Computed values

At the scalar-relativistic r²SCAN level, the beryllium–germanium neutral-atom pair in isolation (minimum-energy electronic state among those found) shows an energy difference ΔE between the second-lowest and lowest electronic configurations found at a separation of 0.7 Å of 0.89 eV, an energy difference ΔE between the second-lowest and lowest electronic configurations found at a separation of 0.8 Å of 0.73 eV, an energy difference ΔE between the second-lowest and lowest electronic configurations found at a separation of 0.9 Å of 0.56 eV, an energy difference ΔE between the second-lowest and lowest electronic configurations found at a separation of 1 Å of 0.30 eV, an energy difference ΔE between the second-lowest and lowest electronic configurations found at a separation of 1.1 Å of 0.07 eV and an energy difference ΔE between the second-lowest and lowest electronic configurations found at a separation of 1.2 Å of 0.53 eV. At the scalar-relativistic r²SCAN level, the aluminum–scandium neutral-atom pair in isolation (minimum-energy electronic state among those found) shows an energy difference ΔE between the second-lowest and lowest electronic configurations found at a separation of 1 Å of 0.56 eV, an energy difference ΔE between the second-lowest and lowest electronic configurations found at a separation of 1.1 Å of 0.02 eV, an energy difference ΔE between the second-lowest and lowest electronic configurations found at a separation of 1.2 Å of 0.58 eV, an energy difference ΔE between the second-lowest and lowest electronic configurations found at a separation of 1.3 Å of 0.77 eV, an energy difference ΔE between the second-lowest and lowest electronic configurations found at a separation of 1.4 Å of 0.77 eV and an energy difference ΔE between the second-lowest and lowest electronic configurations found at a separation of 1.5 Å of 0.66 eV. According to scalar-relativistic r²SCAN, the silicon–rhodium neutral-atom pair in isolation (minimum-energy electronic state among those found) has an energy difference ΔE between the second-lowest and lowest electronic configurations found at a separation of 1.8 Å of 0.95 eV and an energy difference ΔE between the second-lowest and lowest electronic configurations found at a separation of 2 Å of 0.55 eV. According to scalar-relativistic r²SCAN, the copper–lead neutral-atom pair in isolation (minimum-energy electronic state among those found) has an energy difference ΔE between the second-lowest and lowest electronic configurations found at a separation of 0.35 Å of 0.34 eV, an energy difference ΔE between the second-lowest and lowest electronic configurations found at a separation of 0.9 Å of 0.70 eV, an energy difference ΔE between the second-lowest and lowest electronic configurations found at a separation of 1 Å of 0.96 eV, an energy difference ΔE between the second-lowest and lowest electronic configurations found at a separation of 1.1 Å of 0.38 eV, an energy difference ΔE between the second-lowest and lowest electronic configurations found at a separation of 1.4 Å of 0.85 eV and an energy difference ΔE between the second-lowest and lowest electronic configurations found at a separation of 1.5 Å of 0.36 eV. At the scalar-relativistic r²SCAN level, the boron–rubidium neutral-atom pair in isolation (minimum-energy electronic state among those found) shows an energy difference ΔE between the second-lowest and lowest electronic configurations found at a separation of 0.125 Å of 0.38 eV, an energy difference ΔE between the second-lowest and lowest electronic configurations found at a separation of 0.15 Å of 0.28 eV, an energy difference ΔE between the second-lowest and lowest electronic configurations found at a separation of 0.2 Å of 0.28 eV, an energy difference ΔE between the second-lowest and lowest electronic configurations found at a separation of 0.25 Å of 0.20 eV, an energy difference ΔE between the second-lowest and lowest electronic configurations found at a separation of 0.3 Å of 0.15 eV and an energy difference ΔE between the second-lowest and lowest electronic configurations found at a separation of 0.35 Å of 0.51 eV. According to scalar-relativistic r²SCAN, the phosphorus–niobium neutral-atom pair in isolation (minimum-energy electronic state among those found) has an energy difference ΔE between the second-lowest and lowest electronic configurations found at a separation of 1.1 Å of 0.36 eV, an energy difference ΔE between the second-lowest and lowest electronic configurations found at a separation of 1.2 Å of 0.18 eV, an energy difference ΔE between the second-lowest and lowest electronic configurations found at a separation of 1.3 Å of 0.35 eV, an energy difference ΔE between the second-lowest and lowest electronic configurations found at a separation of 1.4 Å of 0.34 eV, an energy difference ΔE between the second-lowest and lowest electronic configurations found at a separation of 1.5 Å of 0.15 eV and an energy difference ΔE between the second-lowest and lowest electronic configurations found at a separation of 1.6 Å of 0.24 eV. According to scalar-relativistic r²SCAN, the gallium–ruthenium neutral-atom pair in isolation (minimum-energy electronic state among those found) has an energy difference ΔE between the second-lowest and lowest electronic configurations found at a separation of 2.2 Å of 0.09 eV. At the scalar-relativistic r²SCAN level, an isolated pair of neutral Ti and Cs atoms (lowest electronic state found) shows an energy difference ΔE between the second-lowest and lowest electronic configurations found at a separation of 2.6 Å of 0.15 eV and an energy difference ΔE between the second-lowest and lowest electronic configurations found at a separation of 2.8 Å of 0.26 eV. At the scalar-relativistic r²SCAN level, the krypton–indium neutral-atom pair in isolation (minimum-energy electronic state among those found) shows an energy difference ΔE between the second-lowest and lowest electronic configurations found at a separation of 0.8 Å of 0.41 eV, an energy difference ΔE between the second-lowest and lowest electronic configurations found at a separation of 2.8 Å of 0.97 eV, an energy difference ΔE between the second-lowest and lowest electronic configurations found at a separation of 3 Å of 0.70 eV, an energy difference ΔE between the second-lowest and lowest electronic configurations found at a separation of 3.25 Å of 0.44 eV and an energy difference ΔE between the second-lowest and lowest electronic configurations found at a separation of 3.5 Å of 0.27 eV. According to scalar-relativistic r²SCAN, the yttrium–lanthanum neutral-atom pair in isolation (minimum-energy electronic state among those found) has an energy difference ΔE between the second-lowest and lowest electronic configurations found at a separation of 1.1 Å of 0.06 eV, an energy difference ΔE between the second-lowest and lowest electronic configurations found at a separation of 1.2 Å of 0.67 eV, an energy difference ΔE between the second-lowest and lowest electronic configurations found at a separation of 1.3 Å of 0.72 eV, an energy difference ΔE between the second-lowest and lowest electronic configurations found at a separation of 1.4 Å of 0.64 eV, an energy difference ΔE between the second-lowest and lowest electronic configurations found at a separation of 1.5 Å of 0.78 eV and an energy difference ΔE between the second-lowest and lowest electronic configurations found at a separation of 1.6 Å of 0.72 eV. According to scalar-relativistic r²SCAN, an isolated pair of neutral N and Ba atoms (lowest electronic state found) has an energy difference ΔE between the second-lowest and lowest electronic configurations found at a separation of 0.4 Å of 0.25 eV, an energy difference ΔE between the second-lowest and lowest electronic configurations found at a separation of 0.45 Å of 0.38 eV and an energy difference ΔE between the second-lowest and lowest electronic configurations found at a separation of 0.5 Å of 0.74 eV. At the scalar-relativistic r²SCAN level, the lutetium–tungsten neutral-atom pair in isolation (minimum-energy electronic state among those found) shows an energy difference ΔE between the second-lowest and lowest electronic configurations found at a separation of 0.4 Å of 0.12 eV, an energy difference ΔE between the second-lowest and lowest electronic configurations found at a separation of 0.45 Å of 0.37 eV, an energy difference ΔE between the second-lowest and lowest electronic configurations found at a separation of 0.5 Å of 0.40 eV, an energy difference ΔE between the second-lowest and lowest electronic configurations found at a separation of 0.8 Å of 0.37 eV, an energy difference ΔE between the second-lowest and lowest electronic configurations found at a separation of 1.2 Å of 0.91 eV and an energy difference ΔE between the second-lowest and lowest electronic configurations found at a separation of 1.3 Å of 0.14 eV. At the scalar-relativistic r²SCAN level, the silicon–hafnium neutral-atom pair in isolation (minimum-energy electronic state among those found) shows an energy difference ΔE between the second-lowest and lowest electronic configurations found at a separation of 1.8 Å of 0.05 eV, an energy difference ΔE between the second-lowest and lowest electronic configurations found at a separation of 2 Å of 0.28 eV and an energy difference ΔE between the second-lowest and lowest electronic configurations found at a separation of 2.2 Å of 0.06 eV. At the scalar-relativistic r²SCAN level, the lithium–potassium neutral-atom pair in isolation (minimum-energy electronic state among those found) shows an energy difference ΔE between the second-lowest and lowest electronic configurations found at a separation of 0.05 Å of 0.09 eV, an energy difference ΔE between the second-lowest and lowest electronic configurations found at a separation of 0.07 Å of 0.19 eV, an energy difference ΔE between the second-lowest and lowest electronic configurations found at a separation of 0.1 Å of 0.46 eV, an energy difference ΔE between the second-lowest and lowest electronic configurations found at a separation of 0.125 Å of 0.07 eV, an energy difference ΔE between the second-lowest and lowest electronic configurations found at a separation of 0.25 Å of 0.96 eV and an energy difference ΔE between the second-lowest and lowest electronic configurations found at a separation of 0.3 Å of 0.55 eV. At the scalar-relativistic r²SCAN level, the germanium–iridium neutral-atom pair in isolation (minimum-energy electronic state among those found) shows an energy difference ΔE between the second-lowest and lowest electronic configurations found at a separation of 0.35 Å of 0.35 eV, an energy difference ΔE between the second-lowest and lowest electronic configurations found at a separation of 0.45 Å of 0.70 eV, an energy difference ΔE between the second-lowest and lowest electronic configurations found at a separation of 0.5 Å of 0.94 eV, an energy difference ΔE between the second-lowest and lowest electronic configurations found at a separation of 1.1 Å of 0.43 eV, an energy difference ΔE between the second-lowest and lowest electronic configurations found at a separation of 1.5 Å of 0.80 eV and an energy difference ΔE between the second-lowest and lowest electronic configurations found at a separation of 1.6 Å of 0.29 eV. According to scalar-relativistic r²SCAN, the gallium–niobium neutral-atom pair in isolation (minimum-energy electronic state among those found) has an energy difference ΔE between the second-lowest and lowest electronic configurations found at a separation of 1.6 Å of 0.61 eV, an energy difference ΔE between the second-lowest and lowest electronic configurations found at a separation of 1.8 Å of 0.28 eV, an energy difference ΔE between the second-lowest and lowest electronic configurations found at a separation of 2 Å of 0.16 eV, an energy difference ΔE between the second-lowest and lowest electronic configurations found at a separation of 2.2 Å of 0.43 eV and an energy difference ΔE between the second-lowest and lowest electronic configurations found at a separation of 2.4 Å of 0.63 eV. At the scalar-relativistic r²SCAN level, the aluminum–iodine neutral-atom pair in isolation (minimum-energy electronic state among those found) shows an energy difference ΔE between the second-lowest and lowest electronic configurations found at a separation of 0.4 Å of 0.04 eV, an energy difference ΔE between the second-lowest and lowest electronic configurations found at a separation of 0.5 Å of 0.05 eV, an energy difference ΔE between the second-lowest and lowest electronic configurations found at a separation of 0.6 Å of 0.84 eV, an energy difference ΔE between the second-lowest and lowest electronic configurations found at a separation of 0.7 Å of 0.87 eV, an energy difference ΔE between the second-lowest and lowest electronic configurations found at a separation of 0.8 Å of 0.47 eV and an energy difference ΔE between the second-lowest and lowest electronic configurations found at a separation of 0.9 Å of 0.49 eV. At the scalar-relativistic r²SCAN level, the magnesium–germanium neutral-atom pair in isolation (minimum-energy electronic state among those found) shows an energy difference ΔE between the second-lowest and lowest electronic configurations found at a separation of 1.3 Å of 0.46 eV, an energy difference ΔE between the second-lowest and lowest electronic configurations found at a separation of 1.4 Å of 0.19 eV, an energy difference ΔE between the second-lowest and lowest electronic configurations found at a separation of 1.5 Å of 0.10 eV, an energy difference ΔE between the second-lowest and lowest electronic configurations found at a separation of 1.6 Å of 0.40 eV and an energy difference ΔE between the second-lowest and lowest electronic configurations found at a separation of 1.8 Å of 0.97 eV. At the scalar-relativistic r²SCAN level, the aluminum–gallium neutral-atom pair in isolation (minimum-energy electronic state among those found) shows an energy difference ΔE between the second-lowest and lowest electronic configurations found at a separation of 0.2 Å of 0.62 eV, an energy difference ΔE between the second-lowest and lowest electronic configurations found at a separation of 0.7 Å of 0.20 eV, an energy difference ΔE between the second-lowest and lowest electronic configurations found at a separation of 0.8 Å of 0.49 eV, an energy difference ΔE between the second-lowest and lowest electronic configurations found at a separation of 0.9 Å of 0.56 eV, an energy difference ΔE between the second-lowest and lowest electronic configurations found at a separation of 1 Å of 0.24 eV and an energy difference ΔE between the second-lowest and lowest electronic configurations found at a separation of 1.1 Å of 0.04 eV. At the scalar-relativistic r²SCAN level, the lithium–vanadium neutral-atom pair in isolation (minimum-energy electronic state among those found) shows an energy difference ΔE between the second-lowest and lowest electronic configurations found at a separation of 0.07 Å of 0.56 eV, an energy difference ΔE between the second-lowest and lowest electronic configurations found at a separation of 0.1 Å of 0.75 eV, an energy difference ΔE between the second-lowest and lowest electronic configurations found at a separation of 0.125 Å of 0.23 eV, an energy difference ΔE between the second-lowest and lowest electronic configurations found at a separation of 0.15 Å of 0.24 eV, an energy difference ΔE between the second-lowest and lowest electronic configurations found at a separation of 0.2 Å of 0.62 eV and an energy difference ΔE between the second-lowest and lowest electronic configurations found at a separation of 0.25 Å of 0.31 eV. At the scalar-relativistic r²SCAN level, the zinc–antimony neutral-atom pair in isolation (minimum-energy electronic state among those found) shows an energy difference ΔE between the second-lowest and lowest electronic configurations found at a separation of 0.35 Å of 0.92 eV, an energy difference ΔE between the second-lowest and lowest electronic configurations found at a separation of 0.5 Å of 0.40 eV, an energy difference ΔE between the second-lowest and lowest electronic configurations found at a separation of 1.1 Å of 0.35 eV, an energy difference ΔE between the second-lowest and lowest electronic configurations found at a separation of 1.2 Å of 0.23 eV, an energy difference ΔE between the second-lowest and lowest electronic configurations found at a separation of 1.3 Å of 0.72 eV and an energy difference ΔE between the second-lowest and lowest electronic configurations found at a separation of 2 Å of 0.66 eV. According to scalar-relativistic r²SCAN, an isolated pair of neutral Be and W atoms (lowest electronic state found) has an energy difference ΔE between the second-lowest and lowest electronic configurations found at a separation of 0.45 Å of 0.84 eV, an energy difference ΔE between the second-lowest and lowest electronic configurations found at a separation of 0.5 Å of 0.82 eV, an energy difference ΔE between the second-lowest and lowest electronic configurations found at a separation of 0.6 Å of 0.77 eV, an energy difference ΔE between the second-lowest and lowest electronic configurations found at a separation of 0.7 Å of 0.75 eV, an energy difference ΔE between the second-lowest and lowest electronic configurations found at a separation of 0.8 Å of 0.75 eV and an energy difference ΔE between the second-lowest and lowest electronic configurations found at a separation of 0.9 Å of 0.76 eV. At the scalar-relativistic r²SCAN level, the selenium–indium neutral-atom pair in isolation (minimum-energy electronic state among those found) shows an energy difference ΔE between the second-lowest and lowest electronic configurations found at a separation of 0.3 Å of 0.32 eV, an energy difference ΔE between the second-lowest and lowest electronic configurations found at a separation of 0.6 Å of 0.09 eV and an energy difference ΔE between the second-lowest and lowest electronic configurations found at a separation of 2.2 Å of 0.98 eV. According to scalar-relativistic r²SCAN, the beryllium–barium neutral-atom pair in isolation (minimum-energy electronic state among those found) has an energy difference ΔE between the second-lowest and lowest electronic configurations found at a separation of 0.2 Å of 0.15 eV, an energy difference ΔE between the second-lowest and lowest electronic configurations found at a separation of 0.25 Å of 0.55 eV, an energy difference ΔE between the second-lowest and lowest electronic configurations found at a separation of 0.3 Å of 0.28 eV, an energy difference ΔE between the second-lowest and lowest electronic configurations found at a separation of 0.4 Å of 0.06 eV, an energy difference ΔE between the second-lowest and lowest electronic configurations found at a separation of 0.45 Å of 0.43 eV and an energy difference ΔE between the second-lowest and lowest electronic configurations found at a separation of 0.5 Å of 0.03 eV.